clean molybdenum (110) surface, reaction Mo(NMe2)4 → C8H23MoN4* + H* (by C-H scission; Mo(NMe2)4 = tetrakis(dimethylamido)molybdenum) at a full inhibitor layer of acetic acid (bound by AcOH → C2H3O* + O* + ½ H2; 3.9 per nm²), in-plane cell area 1.54 nm², pressure of the gas 10 Pa by transition-state theory on optB88-vdW//r2SCAN+rVV10 (remark: not checked against measurements; an unconfirmed saddle; with estimated vibrations) → lg of the reactive collision probability at the surface at 250 °C -7.9
pristine (100) surface of TiN, reaction Mo(NMe2)4 → C8H23MoN4* + H* (by C-H scission, on the surface's metal atoms; Mo(NMe2)4 = tetrakis(dimethylamido)molybdenum) at a full inhibitor layer of acetic acid (bound by AcOH → C2H3O2* + ½ H2; 5.6 per nm²), in-plane cell area 1.78 nm², pressure of the gas 10 Pa by transition-state theory on rev-vdW-DF2//r2SCAN+rVV10 (remark: not checked against measurements; from a constrained structure, not a true saddle; with estimated vibrations) → lg of the reactive collision probability at the surface at 250 °C -39.7
gas-phase reaction Hf(MeCp)2(CH3)2 + cyclo[CH2SiH2CH2SiH2] → Hf(CH2SiH2CH2SiH2CH3)(MeCp)2(CH3), second reactant: a molecular model of a carbosilane ring of two Si; surface modeled: a low-k organosilicate by transition-state theory with Eckart tunneling on ωB97M-V//ωB97X-D3(BJ) (remark: not checked against measurements; another of the model's groups binds in the highest saddle, which may lie too low) → log10 of the reaction efficiency k/k_coll at 100 °C in the high-pressure limit -29.9, log10 of the reaction efficiency k/k_coll at 200 °C in the high-pressure limit -25.3, log10 of the reaction efficiency k/k_coll at 300 °C in the high-pressure limit -22.3, log10 of the reaction efficiency k/k_coll at 400 °C in the high-pressure limit -20.2
gas-phase ligand exchange Mo(CH2CHCH2)Cp(CO)2 + Zn(C2H5)2 → Mo(C2H5)Cp(CO)2 + Zn(CH2CHCH2)(C2H5) by transition-state theory with Eckart tunneling on ωB97M-V//ωB97X-D3(BJ) (remark: not checked against measurements) → log10 of the reaction efficiency k/k_coll at 100 °C in the high-pressure limit -23.3, log10 of the reaction efficiency k/k_coll at 200 °C in the high-pressure limit -19.8, log10 of the reaction efficiency k/k_coll at 300 °C in the high-pressure limit -17.6, log10 of the reaction efficiency k/k_coll at 400 °C in the high-pressure limit -16.0
gas-phase reaction TiCl4 + cyclo[CH2SiH2CH2SiH2] → Ti(CH2SiH2CH2SiH2Cl)Cl3, second reactant: a molecular model of a carbosilane ring of two Si; surface modeled: a low-k organosilicate by transition-state theory with Eckart tunneling on ωB97M-V//ωB97X-D3(BJ) (remark: not checked against measurements; another of the model's groups binds in the highest saddle, which may lie too low) → log10 of the reaction efficiency k/k_coll at 100 °C in the high-pressure limit -23.0, log10 of the reaction efficiency k/k_coll at 200 °C in the high-pressure limit -19.3, log10 of the reaction efficiency k/k_coll at 300 °C in the high-pressure limit -16.9, log10 of the reaction efficiency k/k_coll at 400 °C in the high-pressure limit -15.2
abstraction TiF4(g) + H(g) → TiF3(g) + HF(g) by transition-state theory with Eckart tunneling on ωB97M-V//ωB97X-D3(BJ) (remark: not checked against measurements) → log10 of the reaction efficiency k/k_coll at 100 °C in the high-pressure limit -12.5, log10 of the reaction efficiency k/k_coll at 200 °C in the high-pressure limit -10.2, log10 of the reaction efficiency k/k_coll at 300 °C in the high-pressure limit -8.7, log10 of the reaction efficiency k/k_coll at 400 °C in the high-pressure limit -7.6
amorphous Al2O3 surface with an OH density of 7.2 nm⁻², reaction [C5H7O2]* + Mo(C6H6)2 → [C5H7O2]Mo(C6H6)* + C6H6 at a full inhibitor layer of acetylacetone (enol) (bound by Hacac + OH* → C5H7O2* + H2O; 3.6 per nm²), less one molecule per cell,, in-plane cell area 1.11 nm², pressure of the gas 10 Pa by transition-state theory on rev-vdW-DF2//r2SCAN+rVV10 (remark: not checked against measurements; a lower path may exist; a structure isn't fully relaxed; an unconfirmed saddle; one patch of a glass that a learned potential made; the slab has a lower form; with estimated vibrations) → lg of the reactive collision probability at the surface at 250 °C -21.5
Cu2O(100) with 5.6 bridging OH/nm² (model of native copper oxide), reaction O-H* + MoCl5 → O-MoCl4* + HCl at a full inhibitor layer of butylphosphonic acid (bound by BuPO3H2 + OH* → PC4H10O3* + H2O; 5.6 per nm²), less one molecule per cell,, in-plane cell area 1.43 nm², pressure of the gas 10 Pa by transition-state theory on HSE06-D3(BJ)//r2SCAN+rVV10 (remark: not checked against measurements; a higher saddle may lie on the way; a surface atom is drawn up, over an unknown barrier; an unconfirmed saddle; the reference layer relaxed to a lower form; with estimated vibrations) → lg of the reactive collision probability at the surface at 400 °C -6.9
gas-phase reaction HF + Si(OSiH3)3 → H + SiF(OSiH3)3, second reactant: a molecular model of an E′ centre, which is a threefold Si with an unpaired electron; surface modeled: silica by transition-state theory with Eckart tunneling on ωB97M-V//ωB97X-D3(BJ) (remark: not checked against measurements) → log10 of the reaction efficiency k/k_coll at 100 °C in the high-pressure limit -11.7, log10 of the reaction efficiency k/k_coll at 200 °C in the high-pressure limit -10.2, log10 of the reaction efficiency k/k_coll at 300 °C in the high-pressure limit -9.1, log10 of the reaction efficiency k/k_coll at 400 °C in the high-pressure limit -8.4
reaction of ZrF4 with HCOOH to form Zr(HCOO)F3 and HF in the gas phase by transition-state theory with Eckart tunneling on ωB97M-V//ωB97X-D3(BJ) (remark: this method missed its lab check on rates; overstated, as the saddle lies below the reactants) → log10 of the reaction efficiency k/k_coll at 100 °C in the high-pressure limit -3.4, log10 of the reaction efficiency k/k_coll at 200 °C in the high-pressure limit -3.6, log10 of the reaction efficiency k/k_coll at 300 °C in the high-pressure limit -3.8, log10 of the reaction efficiency k/k_coll at 400 °C in the high-pressure limit -3.9
the gas-phase silylation In(CH3)3 + SiH2Cl2 → In(SiHCl2)(CH3)2 + CH4 by transition-state theory with Eckart tunneling on ωB97M-V//ωB97X-D3(BJ) (remark: not checked against measurements) → log10 of the reaction efficiency k/k_coll at 100 °C in the high-pressure limit -25.1, log10 of the reaction efficiency k/k_coll at 200 °C in the high-pressure limit -21.2, log10 of the reaction efficiency k/k_coll at 300 °C in the high-pressure limit -18.5, log10 of the reaction efficiency k/k_coll at 400 °C in the high-pressure limit -16.5
gas-phase silylation Nb((CH3)3CN)(N(CH3)2)3 + Si2H6 → Nb((CH3)3CN)(N(CH3)2)2(SiH3) + SiH3N(CH3)2 by transition-state theory with Eckart tunneling on ωB97M-V//ωB97X-D3(BJ) (remark: not checked against measurements) → log10 of the reaction efficiency k/k_coll at 100 °C in the high-pressure limit -14.0, log10 of the reaction efficiency k/k_coll at 200 °C in the high-pressure limit -12.5, log10 of the reaction efficiency k/k_coll at 300 °C in the high-pressure limit -11.4, log10 of the reaction efficiency k/k_coll at 400 °C in the high-pressure limit -10.7
amorphous SiO2 surface with an OH density of 4.1 nm⁻², reaction [C4H9O3P]H* + HfCp(NMe2)3 → [C4H9O3P]Hf(C5H5)(NMe2)2* + HNMe2 (HfCp(NMe2)3 = (cyclopentadienyl)tris(dimethylamido)hafnium) at a full inhibitor layer of butylphosphonic acid (bound by BuPO3H2 + OH* → PC4H10O3* + H2O; 3.4 per nm²), less one molecule per cell,, in-plane cell area 1.45 nm², pressure of the gas 10 Pa by transition-state theory on ωB97M-V//r2SCAN+rVV10 (remark: not checked against measurements; an upper limit; one patch of a glass that a learned potential made; the slab has a lower form; with estimated vibrations) → lg of the reactive collision probability at the surface at 250 °C 0.0
the gas-phase ligand exchange TaF5 + Al(CH3)3 → Ta(CH3)F4 + Al(CH3)2F by transition-state theory with Eckart tunneling on ωB97M-V//ωB97X-D3(BJ) (remark: not checked against measurements; in ωB97M-V at 300 °C it's limited by collisions, so only an upper bound; overstated, as the saddle lies below the reactants) → log10 of the reaction efficiency k/k_coll at 100 °C in the high-pressure limit 0.0, log10 of the reaction efficiency k/k_coll at 200 °C in the high-pressure limit 0.0, log10 of the reaction efficiency k/k_coll at 300 °C in the high-pressure limit 0.0, log10 of the reaction efficiency k/k_coll at 400 °C in the high-pressure limit -0.1
reaction of SiH2Cl2 with HN(CH3)2 to form SiHCl2N(CH3)2 and H2 in the gas phase by transition-state theory with Eckart tunneling on ωB97M-V//ωB97X-D3(BJ) (remark: this method missed its lab check on rates) → log10 of the reaction efficiency k/k_coll at 100 °C in the high-pressure limit -20.7, log10 of the reaction efficiency k/k_coll at 200 °C in the high-pressure limit -17.7, log10 of the reaction efficiency k/k_coll at 300 °C in the high-pressure limit -15.6, log10 of the reaction efficiency k/k_coll at 400 °C in the high-pressure limit -14.0
gas-phase ligand exchange Cu(dmap)2 + Si2H6 → CuH(dmap) + CH3N(CH3)CH2CH(CH3)OSiH2SiH3, dmap: 1-dimethylamino-2-propoxide by transition-state theory with Eckart tunneling on ωB97M-V//ωB97X-D3(BJ) (remark: not checked against measurements) → log10 of the reaction efficiency k/k_coll at 100 °C in the high-pressure limit -8.4, log10 of the reaction efficiency k/k_coll at 200 °C in the high-pressure limit -7.9, log10 of the reaction efficiency k/k_coll at 300 °C in the high-pressure limit -7.5, log10 of the reaction efficiency k/k_coll at 400 °C in the high-pressure limit -7.2
gas-phase oxidative addition Rh(hfac)(CO)2 + H2 → RhH2(hfac)(CO)2, hfac: hexafluoroacetylacetonate by transition-state theory with Eckart tunneling on ωB97M-V//ωB97X-D3(BJ) (remark: this method missed its lab check on rates; may be far slower at low pressure) → log10 of the reaction efficiency k/k_coll at 100 °C in the high-pressure limit -14.6, log10 of the reaction efficiency k/k_coll at 200 °C in the high-pressure limit -12.1, log10 of the reaction efficiency k/k_coll at 300 °C in the high-pressure limit -10.5, log10 of the reaction efficiency k/k_coll at 400 °C in the high-pressure limit -9.3
gas-phase ligand exchange between HfCl4 and Zn(C2H5)2 to form Hf(C2H5)Cl3 and Zn(C2H5)Cl by transition-state theory with Eckart tunneling on ωB97M-V//ωB97X-D3(BJ) (remark: not checked against measurements; part of the path wasn't followed, so the barrier may be higher; overstated, as the saddle lies below the reactants) → log10 of the reaction efficiency k/k_coll at 100 °C in the high-pressure limit -3.3, log10 of the reaction efficiency k/k_coll at 200 °C in the high-pressure limit -3.9, log10 of the reaction efficiency k/k_coll at 300 °C in the high-pressure limit -4.3, log10 of the reaction efficiency k/k_coll at 400 °C in the high-pressure limit -4.5
gas-phase reaction WF6 + Si(OH)(NH2)3 → W(OSi(NH2)3)F5 + HF, second reactant: a molecular model of a silanol on nitride; surface modeled: silicon nitride by transition-state theory with Eckart tunneling on ωB97M-V//ωB97X-D3(BJ) (remark: not checked against measurements) → log10 of the reaction efficiency k/k_coll at 100 °C in the high-pressure limit -11.7, log10 of the reaction efficiency k/k_coll at 200 °C in the high-pressure limit -10.5, log10 of the reaction efficiency k/k_coll at 300 °C in the high-pressure limit -9.7, log10 of the reaction efficiency k/k_coll at 400 °C in the high-pressure limit -9.1
dimerized Si(100)-(2×1) slab bearing one OH per dimer along one side of the row and one H per dimer along the other, reaction O-[C3H9Si]* + Ru(EtCp)2 → O-Ru(EtCp)* + [C3H9Si]EtCp (Ru(EtCp)2 = bis(ethylcyclopentadienyl)ruthenium) at a full inhibitor layer of (dimethylamino)trimethylsilane (bound by SiMe3(NMe2) + H* → SiC3H9* + C2H7N; 3.4 per nm²), in-plane cell area 1.18 nm², pressure of the gas 10 Pa by transition-state theory on rev-vdW-DF2//r2SCAN+rVV10 (remark: not checked against measurements; from a constrained structure, not a true saddle; with estimated vibrations) → lg of the reactive collision probability at the surface at 250 °C -66.9
gas-phase metathesis [CoCl2(tmeda)] + Si2H6 → [CoHCl(tmeda)] + SiH3SiH2Cl, tmeda: tetramethylethylenediamine by transition-state theory with Eckart tunneling on ωB97M-V//ωB97X-D3(BJ) (remark: not checked against measurements) → log10 of the reaction efficiency k/k_coll at 100 °C in the high-pressure limit -19.5, log10 of the reaction efficiency k/k_coll at 200 °C in the high-pressure limit -16.6, log10 of the reaction efficiency k/k_coll at 300 °C in the high-pressure limit -14.7, log10 of the reaction efficiency k/k_coll at 400 °C in the high-pressure limit -13.4
gas-phase silylation reaction TiBr4 + Si2H6 → Ti(SiH3)Br3 + SiH3Br by transition-state theory with Eckart tunneling on ωB97M-V//ωB97X-D3(BJ) (remark: not checked against measurements) → log10 of the reaction efficiency k/k_coll at 100 °C in the high-pressure limit -27.6, log10 of the reaction efficiency k/k_coll at 200 °C in the high-pressure limit -22.8, log10 of the reaction efficiency k/k_coll at 300 °C in the high-pressure limit -19.7, log10 of the reaction efficiency k/k_coll at 400 °C in the high-pressure limit -17.4
oxidative addition reaction PtCl2(CO) + CH3OH → PtH(CH3O)Cl2(CO) in the gas phase by transition-state theory with Eckart tunneling on ωB97M-V//ωB97X-D3(BJ) (remark: this method missed its lab check on rates; may be far slower at low pressure; the pair may be trapped as a complex) → log10 of the reaction efficiency k/k_coll at 100 °C in the high-pressure limit -16.3, log10 of the reaction efficiency k/k_coll at 200 °C in the high-pressure limit -13.9, log10 of the reaction efficiency k/k_coll at 300 °C in the high-pressure limit -12.4, log10 of the reaction efficiency k/k_coll at 400 °C in the high-pressure limit -11.3
bare a-HfO2, reaction MoCl5 → MoCl4* + Cl*, in-plane cell area 1.19 nm², pressure of the gas 10 Pa by transition-state theory on HSE06-D3(BJ)//r2SCAN+rVV10 (remark: r2SCAN+rVV10 missed its lab check on sticking probabilities; an upper limit; no saddle was found; one patch of a glass that a learned potential made) → lg of the reactive collision probability at the surface at 250 °C 0.0
hydroxylated monoclinic ZrO2(-111) with 4.5 bridging OH nm⁻², reaction O-H* + MoOCl4 → O-MoOCl3* + HCl, in-plane cell area 1.33 nm², pressure of the gas 10 Pa by transition-state theory on optB88-vdW//r2SCAN+rVV10 (remark: r2SCAN+rVV10 missed its lab check on sticking probabilities; a lower path may exist) → lg of the reactive collision probability at the surface at 250 °C 0.0
the gas-phase protolysis MoO2Cl2 + H2O2 → MoO2(OOH)Cl + HCl by transition-state theory with Eckart tunneling on ωB97M-V//ωB97X-D3(BJ) (remark: this method missed its lab check on rates) → log10 of the reaction efficiency k/k_coll at 100 °C in the high-pressure limit -11.6, log10 of the reaction efficiency k/k_coll at 200 °C in the high-pressure limit -10.3, log10 of the reaction efficiency k/k_coll at 300 °C in the high-pressure limit -9.4, log10 of the reaction efficiency k/k_coll at 400 °C in the high-pressure limit -8.8
gas-phase protolysis SiH3N(CH3)2 + HCOOH → SiH2(N(CH3)2)(OCHO) + H2 by transition-state theory with Eckart tunneling on ωB97M-V//ωB97X-D3(BJ) (remark: this method missed its lab check on rates) → log10 of the reaction efficiency k/k_coll at 100 °C in the high-pressure limit -17.8, log10 of the reaction efficiency k/k_coll at 200 °C in the high-pressure limit -15.4, log10 of the reaction efficiency k/k_coll at 300 °C in the high-pressure limit -13.7, log10 of the reaction efficiency k/k_coll at 400 °C in the high-pressure limit -12.5
amorphous Si3N4 surface with 4.3 NH2 nm⁻² and 4.3 NH nm⁻², reaction [C5H7O2]* + Mo(PhEt)2 → [C5H7O2]Mo(PhEt)* + PhEt (Mo(PhEt)2 = bis(ethylbenzene)molybdenum) at a full inhibitor layer of acetylacetone (enol) (bound by Hacac + NH2* → C5H7O2* + NH3; 3.4 per nm²), less one molecule per cell,, in-plane cell area 1.16 nm², pressure of the gas 10 Pa by transition-state theory on r2SCAN+rVV10 (remark: not checked against measurements; from a constrained structure, not a true saddle; its edge-sharing tetrahedra may be unusually reactive; one patch of a glass that a learned potential made; the slab has a lower form; the top may be a constrained point on the way into the layer; with estimated vibrations) → lg of the reactive collision probability at the surface at 250 °C -12.3
gas-phase reaction SiCl(CH3)3 + cyclo[OSiH2OSiH2] → Si(CH3)3(OSiH2OSiH2Cl), second reactant: a molecular model of a siloxane ring of two Si; surface modeled: silica by transition-state theory with Eckart tunneling on ωB97M-V//ωB97X-D3(BJ) (remark: not checked against measurements) → log10 of the reaction efficiency k/k_coll at 100 °C in the high-pressure limit -15.0, log10 of the reaction efficiency k/k_coll at 200 °C in the high-pressure limit -13.0, log10 of the reaction efficiency k/k_coll at 300 °C in the high-pressure limit -11.7, log10 of the reaction efficiency k/k_coll at 400 °C in the high-pressure limit -10.7
gas-phase addition reaction of MoO2Br2 with SiH4 giving MoH(O)(SiH3O)Br2 by transition-state theory with Eckart tunneling on ωB97M-V//ωB97X-D3(BJ) (remark: not checked against measurements; may be far slower at low pressure) → log10 of the reaction efficiency k/k_coll at 100 °C in the high-pressure limit -16.6, log10 of the reaction efficiency k/k_coll at 200 °C in the high-pressure limit -13.9, log10 of the reaction efficiency k/k_coll at 300 °C in the high-pressure limit -12.2, log10 of the reaction efficiency k/k_coll at 400 °C in the high-pressure limit -11.0
bare Ru(0001), reaction MoO2Cl2 → MoO2Cl* + Cl* at a full inhibitor layer of (dimethylamino)trimethylsilane (bound by SiMe3(NMe2) → SiC5H14N* + ½ H2; 1.9 per nm²), less one molecule per cell,, 1.57 nm² cell, gas at 10 Pa by transition-state theory on rev-vdW-DF2//r2SCAN+rVV10 (remark: not checked against measurements; an upper limit; with estimated vibrations) → lg of the reactive collision probability at the surface at 400 °C 0.0
amorphous MoO3 with 4.1 × 10¹⁴ OH/cm² (model of Mo native oxide), reaction [C4H9S]* + MoO2Cl2 → Cl* + [C4H9S]MoO2Cl at a full inhibitor layer of butanethiol (bound by BuSH + OH* → C4H9S* + H2O; 4.1 per nm²), in-plane cell area 1.46 nm², pressure of the gas 10 Pa by transition-state theory on r2SCAN+rVV10 (remark: not checked against measurements; no saddle was found; one patch of a glass that a learned potential made; the products lie above the transition state; with estimated vibrations) → lg of the reactive collision probability at the surface at 400 °C -9.7